Relaxed structures from a DFT study of Bi on Si's site next to a vacancy of Si in Si (Fd-3m)

They can include metastable forms, forms that only their symmetry keeps from distorting, and reference structures, such as a clean host or a free molecule. Many lattices were held, and may come from another functional. Learned potentials proposed many of the starting structures, and made any amorphous part.

A supercell with the defect (1 Bi and 214 Si atoms, charge -1, net moment 2 μB), relaxed in HSE06:
215
Lattice="16.3327 0 0 0 0 16.3327 0 -16.3327 0" pbc="T T T"
Si 0.678 -15.655 0.681
Si 6.123 -15.656 0.682
Si 11.564 -15.654 0.676
Si 3.399 -12.933 0.683
Si 8.846 -12.932 0.682
Si 14.29 -12.932 0.681
Si 0.678 -10.207 0.68
Si 6.123 -10.209 0.682
Si 11.569 -10.209 0.681
Si 3.401 -7.49 0.676
Si 8.845 -7.486 0.682
Si 14.291 -7.485 0.681
Si 0.679 -4.764 0.681
Si 6.122 -4.764 0.681
Si 11.57 -4.764 0.682
Si 3.4 -2.044 0.681
Si 8.847 -2.044 0.68
Si 14.291 -2.043 0.682
Si 4.761 -14.294 2.045
Si 10.206 -14.293 2.043
Si 15.649 -14.295 2.044
Si 2.038 -11.567 2.041
Si 7.484 -11.571 2.043
Si 12.929 -11.572 2.044
Si 4.761 -8.848 2.043
Si 10.208 -8.848 2.043
Si 15.651 -8.846 2.044
Si 2.038 -6.135 2.034
Si 7.483 -6.125 2.044
Si 12.933 -6.122 2.046
Si 4.759 -3.405 2.044
Si 10.208 -3.403 2.044
Si 15.654 -3.402 2.046
Si 2.038 -0.685 2.045
Si 7.487 -0.684 2.041
Si 12.919 -0.683 2.034
Si 3.399 -15.656 3.406
Si 8.845 -15.655 3.405
Si 14.277 -15.659 3.393
Si 0.68 -12.93 3.403
Si 6.122 -12.932 3.405
Si 11.567 -12.933 3.405
Si 3.4 -10.209 3.405
Si 8.845 -10.209 3.404
Si 14.291 -10.208 3.404
Si 0.678 -7.484 3.408
Si 6.122 -7.488 3.405
Si 11.57 -7.485 3.405
Si 3.396 -4.778 3.392
Si 8.846 -4.764 3.406
Si 14.294 -4.761 3.413
Si 0.679 -2.042 3.414
Si 6.124 -2.042 3.402
Si 11.571 -2.044 3.408
Si 2.038 -14.291 4.764
Si 7.483 -14.294 4.767
Si 12.928 -14.293 4.766
Si 4.761 -11.572 4.767
Si 10.206 -11.571 4.766
Si 15.649 -11.571 4.768
Si 2.04 -8.846 4.766
Si 7.484 -8.849 4.766
Si 12.932 -8.845 4.768
Si 4.761 -6.126 4.766
Si 10.21 -6.123 4.768
Si 15.66 -6.114 4.778
Si 2.044 -3.423 4.758
Si 7.483 -3.404 4.768
Si 12.942 -3.394 4.778
Si 4.764 -0.685 4.765
Si 10.208 -0.682 4.766
Si 15.631 -0.678 4.758
Si 6.121 -15.655 6.128
Si 11.572 -15.657 6.129
Si 0.628 -15.613 6.086
Si 3.399 -12.933 6.129
Si 8.845 -12.932 6.128
Si 14.277 -12.921 6.131
Si 0.68 -10.208 6.128
Si 6.123 -10.21 6.128
Si 11.564 -10.204 6.126
Si 3.399 -7.484 6.129
Si 8.85 -7.49 6.127
Si 14.293 -7.479 6.129
Si 6.134 -4.778 6.131
Si 11.575 -4.761 6.129
Si 3.441 -2.094 6.087
Si 8.847 -2.043 6.128
Si 0.667 -4.736 6.157
Si 14.32 -2.055 6.157
Si 4.763 -14.291 7.49
Si 10.208 -14.294 7.486
Si 15.631 -14.286 7.483
Si 2.038 -11.573 7.49
Si 7.487 -11.568 7.49
Si 12.919 -11.562 7.489
Si 4.761 -8.847 7.487
Si 10.208 -8.846 7.489
Si 15.653 -8.844 7.49
Si 2.041 -6.115 7.486
Si 7.493 -6.135 7.489
Si 12.935 -6.119 7.494
Si 4.769 -3.423 7.483
Si 10.21 -3.403 7.489
Si 7.482 -0.685 7.49
Si 12.941 -0.682 7.486
Si 15.699 -3.357 7.562
Bi 1.667 -1.054 7.859
Si 8.846 -15.655 8.848
Si 0.68 -12.942 8.848
Si 6.124 -12.93 8.847
Si 3.4 -10.209 8.848
Si 8.847 -10.207 8.849
Si 14.291 -10.208 8.849
Si 0.68 -7.478 8.849
Si 6.12 -7.484 8.849
Si 11.57 -7.484 8.847
Si 8.847 -4.764 8.849
Si 14.308 -4.747 8.837
Si 6.114 -2.042 8.848
Si 11.576 -2.043 8.848
Si 14.319 -15.684 8.86
Si 3.441 -15.614 8.899
Si 11.57 -12.935 8.85
Si 3.37 -4.736 8.861
Si 2.045 -14.286 10.229
Si 7.483 -14.295 10.21
Si 12.942 -14.305 10.2
Si 4.759 -11.572 10.21
Si 10.208 -11.571 10.209
Si 15.654 -11.574 10.207
Si 2.038 -8.846 10.208
Si 7.483 -8.846 10.209
Si 12.93 -8.845 10.209
Si 4.75 -6.114 10.2
Si 10.209 -6.124 10.209
Si 15.65 -6.116 10.209
Si 1.964 -3.356 10.161
Si 7.481 -3.402 10.207
Si 12.939 -3.404 10.209
Si 15.698 -0.755 10.162
Si 4.769 -0.678 10.228
Si 10.21 -0.685 10.208
Si 0.667 -15.684 11.542
Si 3.37 -2.055 11.54
Si 6.134 -15.658 11.583
Si 11.576 -15.657 11.567
Si 3.397 -12.92 11.583
Si 8.846 -12.933 11.569
Si 14.294 -12.94 11.566
Si 0.678 -10.208 11.569
Si 6.122 -10.208 11.569
Si 11.571 -10.209 11.569
Si 3.398 -7.479 11.566
Si 8.845 -7.484 11.569
Si 14.293 -7.483 11.568
Si 6.115 -4.761 11.566
Si 11.573 -4.762 11.567
Si 0.691 -4.748 11.553
Si 8.846 -2.043 11.569
Si 14.307 -2.032 11.552
Si 4.761 -14.293 12.931
Si 10.21 -14.295 12.929
Si 15.66 -14.305 12.919
Si 2.038 -11.562 12.94
Si 7.483 -11.571 12.931
Si 12.933 -11.574 12.927
Si 4.759 -8.844 12.928
Si 10.207 -8.847 12.93
Si 15.651 -8.846 12.93
Si 2.033 -6.119 12.926
Si 7.481 -6.122 12.927
Si 12.93 -6.125 12.93
Si 4.749 -3.395 12.919
Si 10.209 -3.404 12.929
Si 15.651 -3.404 12.92
Si 2.04 -0.682 12.919
Si 7.493 -0.684 12.941
Si 12.936 -0.689 12.925
Si 3.398 -15.657 14.289
Si 8.85 -15.654 14.295
Si 14.293 -15.655 14.285
Si 0.677 -12.935 14.289
Si 6.122 -12.933 14.293
Si 11.57 -12.932 14.29
Si 3.4 -10.204 14.295
Si 8.846 -10.209 14.291
Si 14.291 -10.209 14.29
Si 0.68 -7.485 14.29
Si 6.123 -7.484 14.29
Si 11.569 -7.486 14.291
Si 3.399 -4.762 14.285
Si 8.845 -4.763 14.29
Si 14.293 -4.763 14.288
Si 0.68 -2.043 14.284
Si 6.12 -2.044 14.289
Si 11.569 -2.042 14.29
Si 4.76 -6.123 15.65
Si 15.652 -0.684 15.649
Si 2.04 -14.294 15.651
Si 7.485 -14.294 15.654
Si 12.931 -14.295 15.65
Si 4.761 -11.571 15.654
Si 10.208 -11.571 15.653
Si 15.65 -11.572 15.652
Si 2.038 -8.847 15.652
Si 7.483 -8.848 15.652
Si 12.93 -8.848 15.653
Si 10.207 -6.125 15.652
Si 15.651 -6.124 15.651
Si 2.038 -3.403 15.65
Si 7.483 -3.404 15.651
Si 12.931 -3.404 15.65
Si 4.761 -0.682 15.652
Si 10.208 -0.683 15.652

A supercell with the defect (1 Bi and 214 Si atoms, charge -1), relaxed in HSE06:
215
Lattice="16.3327 0 0 0 0 16.3327 0 -16.3327 0" pbc="T T T"
Si 0.68 -15.652 0.68
Si 6.126 -15.654 0.683
Si 11.562 -15.651 0.673
Si 3.401 -12.928 0.684
Si 8.847 -12.931 0.682
Si 14.29 -12.927 0.678
Si 0.68 -10.206 0.679
Si 6.125 -10.208 0.682
Si 11.57 -10.208 0.681
Si 3.405 -7.494 0.673
Si 8.848 -7.484 0.681
Si 14.292 -7.486 0.681
Si 0.681 -4.765 0.678
Si 6.127 -4.764 0.679
Si 11.57 -4.762 0.681
Si 3.403 -2.043 0.68
Si 8.849 -2.042 0.679
Si 14.291 -2.041 0.679
Si 4.763 -14.292 2.044
Si 10.206 -14.292 2.044
Si 15.65 -14.289 2.039
Si 2.039 -11.564 2.041
Si 7.485 -11.57 2.043
Si 12.929 -11.569 2.044
Si 4.763 -8.849 2.044
Si 10.209 -8.846 2.043
Si 15.651 -8.849 2.043
Si 2.042 -6.138 2.028
Si 7.485 -6.125 2.044
Si 12.933 -6.123 2.043
Si 4.765 -3.405 2.039
Si 10.206 -3.403 2.042
Si 15.655 -3.4 2.041
Si 2.04 -0.682 2.041
Si 7.49 -0.683 2.041
Si 12.917 -0.68 2.029
Si 3.401 -15.654 3.403
Si 8.846 -15.654 3.407
Si 14.273 -15.651 3.383
Si 0.68 -12.927 3.401
Si 6.123 -12.931 3.406
Si 11.567 -12.931 3.406
Si 3.401 -10.208 3.407
Si 8.846 -10.208 3.404
Si 14.292 -10.209 3.407
Si 0.682 -7.489 3.402
Si 6.124 -7.488 3.406
Si 11.571 -7.484 3.405
Si 3.404 -4.782 3.382
Si 8.846 -4.763 3.407
Si 14.294 -4.76 3.405
Si 0.681 -2.041 3.406
Si 6.128 -2.042 3.4
Si 11.565 -2.04 3.401
Si 2.057 -3.42 4.741
Si 15.635 -0.665 4.74
Si 2.038 -14.29 4.759
Si 7.482 -14.293 4.769
Si 12.929 -14.291 4.766
Si 4.761 -11.573 4.77
Si 10.206 -11.569 4.766
Si 15.65 -11.572 4.77
Si 2.042 -8.844 4.769
Si 7.486 -8.849 4.767
Si 12.933 -8.843 4.769
Si 4.764 -6.125 4.765
Si 10.212 -6.123 4.769
Si 15.658 -6.121 4.764
Si 7.483 -3.404 4.77
Si 12.932 -3.397 4.762
Si 4.767 -0.684 4.757
Si 10.21 -0.679 4.769
Si 6.12 -15.658 6.128
Si 11.574 -15.654 6.132
Si 0.631 -15.613 6.082
Si 3.397 -12.936 6.129
Si 8.845 -12.931 6.129
Si 14.279 -12.923 6.135
Si 0.68 -10.208 6.129
Si 6.123 -10.209 6.129
Si 11.565 -10.204 6.127
Si 3.401 -7.48 6.132
Si 8.852 -7.49 6.127
Si 14.296 -7.478 6.129
Si 0.689 -4.753 6.125
Si 6.134 -4.777 6.134
Si 11.576 -4.759 6.129
Si 3.445 -2.092 6.078
Si 8.847 -2.042 6.128
Si 14.297 -2.031 6.122
Si 4.747 -14.308 7.49
Si 10.209 -14.291 7.488
Si 15.632 -14.293 7.486
Si 2.038 -11.573 7.491
Si 7.481 -11.573 7.491
Si 12.921 -11.561 7.489
Si 4.762 -8.845 7.489
Si 10.209 -8.846 7.49
Si 15.655 -8.843 7.49
Si 2.047 -6.108 7.495
Si 7.494 -6.135 7.489
Si 12.943 -6.112 7.494
Si 4.765 -3.423 7.484
Si 10.212 -3.4 7.49
Si 15.656 -3.392 7.464
Si 7.482 -0.685 7.491
Si 12.945 -0.674 7.495
Bi 1.642 -1.087 7.846
Si 8.847 -15.655 8.848
Si 0.679 -12.944 8.848
Si 6.115 -12.94 8.846
Si 3.4 -10.208 8.848
Si 8.846 -10.209 8.848
Si 14.292 -10.207 8.849
Si 0.682 -7.475 8.848
Si 11.574 -7.481 8.846
Si 8.848 -4.763 8.849
Si 14.315 -4.738 8.846
Si 6.112 -2.043 8.848
Si 11.579 -2.041 8.847
Si 14.343 -15.702 8.876
Si 3.417 -15.639 8.902
Si 11.576 -12.938 8.852
Si 6.118 -7.479 8.851
Si 3.356 -4.712 8.875
Si 2.036 -14.292 10.233
Si 7.482 -14.295 10.209
Si 12.952 -14.312 10.197
Si 4.759 -11.573 10.209
Si 10.211 -11.571 10.209
Si 15.655 -11.574 10.206
Si 2.041 -8.842 10.207
Si 7.483 -8.844 10.209
Si 12.934 -8.842 10.208
Si 4.744 -6.103 10.197
Si 10.212 -6.122 10.209
Si 15.663 -6.107 10.213
Si 7.482 -3.401 10.206
Si 12.946 -3.391 10.214
Si 1.946 -3.314 10.175
Si 15.74 -0.788 10.169
Si 4.765 -0.685 10.233
Si 10.213 -0.682 10.207
Si 0.661 -15.685 11.554
Si 6.131 -15.657 11.581
Si 11.58 -15.655 11.567
Si 3.396 -12.925 11.581
Si 8.847 -12.932 11.568
Si 14.296 -12.94 11.566
Si 0.68 -10.207 11.567
Si 6.123 -10.209 11.567
Si 11.572 -10.207 11.567
Si 3.4 -7.475 11.566
Si 8.848 -7.483 11.567
Si 14.297 -7.476 11.564
Si 6.116 -4.759 11.567
Si 11.578 -4.758 11.565
Si 0.7 -4.737 11.56
Si 3.377 -2.058 11.559
Si 8.848 -2.042 11.567
Si 14.315 -2.022 11.561
Si 4.762 -14.292 12.932
Si 10.212 -14.293 12.926
Si 15.662 -14.3 12.925
Si 2.039 -11.563 12.937
Si 7.485 -11.57 12.93
Si 12.934 -11.573 12.924
Si 4.761 -8.842 12.925
Si 10.209 -8.846 12.929
Si 15.653 -8.842 12.927
Si 2.035 -6.117 12.927
Si 7.483 -6.121 12.925
Si 12.933 -6.122 12.929
Si 4.758 -3.394 12.928
Si 10.212 -3.402 12.927
Si 15.651 -3.403 12.927
Si 2.045 -0.677 12.927
Si 7.493 -0.683 12.937
Si 12.937 -0.687 12.928
Si 3.401 -15.653 14.294
Si 8.851 -15.652 14.291
Si 14.293 -15.652 14.287
Si 0.678 -12.931 14.292
Si 6.124 -12.931 14.293
Si 11.571 -12.929 14.288
Si 3.402 -10.204 14.291
Si 8.847 -10.208 14.29
Si 14.292 -10.206 14.286
Si 0.683 -7.484 14.29
Si 6.125 -7.484 14.288
Si 11.571 -7.484 14.289
Si 3.402 -4.762 14.287
Si 8.848 -4.762 14.287
Si 14.294 -4.762 14.291
Si 0.682 -2.041 14.287
Si 6.126 -2.043 14.293
Si 11.57 -2.039 14.29
Si 12.931 -14.292 15.649
Si 2.04 -8.848 15.649
Si 4.763 -6.124 15.65
Si 10.206 -0.682 15.649
Si 15.653 -0.681 15.65
Si 2.042 -14.289 15.653
Si 7.487 -14.293 15.653
Si 4.763 -11.568 15.653
Si 10.209 -11.57 15.652
Si 15.651 -11.566 15.65
Si 7.485 -8.846 15.652
Si 12.931 -8.847 15.651
Si 10.208 -6.124 15.65
Si 15.652 -6.126 15.651
Si 2.041 -3.402 15.65
Si 7.489 -3.403 15.651
Si 12.93 -3.402 15.65
Si 4.765 -0.68 15.654
